Calculated properties

* α-cristobalite SiO2(101) surface with 4.9 single silanol groups per nm², band of the antisymmetric Si-O stretch of O bonded to C and Si (mixed with the O-C stretch of CH3 bonded to O; one mode per cell) at the reacting site after the step O-H* + SiPh(OMe)3 → O-SiPh(OMe)2* + MeOH, 1.6 nm² supercell: PBEsol (remark: not checked against measurements; another conformer than in r2SCAN+rVV10; the product may have lower forms) infrared intensity I_⊥ (per cell, field perpendicular to the surface plane) 7.0 km/mol